When triclinic Co2Zn3O5 (space group P-1) is calculated with PBE+U, the E_form is -1.47 eV per atom.
When orthorhombic LuCu6Al6 (space group Immm) is calculated with PBE, the E_form is -0.34 eV per atom.
We ran rSCAN on Au4In7Sb (space group R3m) (remark: doubtful: it includes the strain energy of another functional's geometry) and found that its E_form is -0.24 eV per atom.
When rhombohedral EuZnTe2 (space group R-3m) is calculated with MACE-MPA-0 (machine-learned potential), the E_form is -0.86 eV per atom.
We ran r²SCAN on monoclinic MgCd4ZnTe6 (space group Cm) and found that its E_form is -0.64 eV per atom.
When cubic Au6AsPO8 (space group P23) is calculated with LDA (remark: doubtful: it includes the strain energy of another functional's geometry), the E_form is -0.50 eV per atom.
We ran PET-OMat-S (machine-learned potential) on tetragonal AgIn2 (space group I4/mcm) and found that its E_form is 0.06 eV per atom.
We ran PET-OMat-S (machine-learned potential) on MgSnN2 (space group P3m1) and found that its E_form is -0.30 eV per atom.
When orthorhombic MnFe2Co3Ni6 (space group Pmm2) is calculated with PET-OMat-S (machine-learned potential), the E_form is -0.06 eV per atom.
We ran LDA on orthorhombic ZnGa2As2 (space group Cmmm) and found that its E_form is 0.11 eV per atom.
We ran LDA on rhombohedral Zr2Si3C3Sn2 (space group R3m) and found that its E_form is 0.20 eV per atom.
We ran PBE+U on cubic Ba2CrAsO6 (space group Fm-3m) and found that its E_form is -2.49 eV per atom.
We ran PBE on rhombohedral Ge3Si3N8 (space group R-3m) and found that its E_form is -0.46 eV per atom.
We ran PBE on hexagonal WMoTe4 (space group P-6m2) (remark: doubtful: it includes the strain energy of another functional's geometry) and found that its E_form is -0.16 eV per atom.
When perovskite CaPdH3 (space group Pm-3m) is calculated with SevenNet-l3i5 (machine-learned potential), the E_form is -0.51 eV per atom.
When orthorhombic zirconium orthosilicate (space group Cmmm) is calculated with PBE, the E_form is -2.82 eV per atom. When ZrSiO4 (zircon, I41/amd) is measured, the formation enthalpy is -2033.4 kJ/mol.
We ran PET-OMat-S (machine-learned potential) on trigonal Cd8S4Te3Se (space group P3m1) and found that its E_form is -0.54 eV per atom.
We ran PBEsol on hexagonal BaHfIr6Si4 (space group P6/mmm) and found that its E_form is -0.62 eV per atom.
When tetragonal PbTi2SnS6 (space group P4/mmm) is calculated with r²SCAN (remark: doubtful: it includes the strain energy of another functional's geometry), the E_form is -0.84 eV per atom.
We ran SevenNet-0+D3(BJ) (machine-learned potential) on monoclinic Bi2Sb2Se3Te3 (space group Cm) and found that its E_form is -0.26 eV per atom.
We ran MS2 on monoclinic HfGeN2 (space group C2/m) (remark: doubtful: it includes the strain energy of another functional's geometry) and found that its E_form is -0.82 eV per atom.
When A15 Nb3Ga is calculated with WC (remark: doubtful: it includes the strain energy of another functional's geometry), the E_form is -0.18 eV per atom.
We ran MS2 on δ-vanadium mononitride and found that its E_form is -0.99 eV per atom. Experimentally, it has a formation enthalpy of -218 kJ/mol (face centred cubic).
When cubic In3GaN4 (space group P-43m) is calculated with PBE+D3, the E_form is -0.09 eV per atom.